Calculated properties

KNaGe2O5 in P21/c; r²SCANh; theoretical smallest direct band-gap energy Eg,dir 4.75 eV; theoretical Eg (with SOC) 4.74 eV; calculated density 3.40 g/cc
YPbGe in Cmcm; r²SCAN; magnetic moment per atom 0.0 μ_B/atom
Cs2Sc9Te12 in P-31m; r²SCAN; modulus of rigidity (G) 19 GPa; Young's modulus (Y) 48 GPa
TaVC in P3m1; r²SCAN; modulus of rigidity (G) 125 GPa; Young's modulus (Y) 322 GPa
NaCrTiO4 (010) surface in Pmmn; r²SCAN; ionization energy 2.3 eV
Ca3Mg8Rh4 in Fm-3m, neutral Rh vacancy; r²SCAN; ΔM_tot per vacancy 0.00 μB
NaLa3GeS3 in I4_132; the study of doping limits (r²SCAN, against HSE06's band edges); VBM-referenced Fermi energy at the hole-doping limit 0.46 eV; n-type doping limit below the CBM -0.83 eV
Ni7GaO12 in R3; r²SCAN (remark: the magnetic order is undecided); magnetic moment per atom 0.1 μ_B/atom